{"formula": "HfO₂", "sg": "Pca2₁", "case": "polar orthorhombic, axes b < c < a, shear on the (110) plane along [001], other stress components relaxed", "xc": "r2SCAN", "strain energy at 9.2% shear strain [meV per atom]": 26.6}
{"formula": "transition state in the aqueous cleavage of the Si-Si bond of SiH-Si at a corner of a ten-atom cage cut from silicon and capped with H, as on a (111) face (a cluster model of silicon) by HF with H3O⁺", "case": "3 further explicit waters, etchant at 1 mol/L, its parts already together, direct path with no adduct; at this point: Si-F forms, Si-Si breaks and 3 H transfers", "xc": "ωB97M-V/SMD//B3LYP-D4", "Si(central)–Si(leaving) Wiberg index": 0.12, "IAO atomic charge at the Si centre [e]": 0.67, "IAO charge on the leaving Si [e]": -0.24, "Wiberg bond index of the forming Si–F bond": 0.53}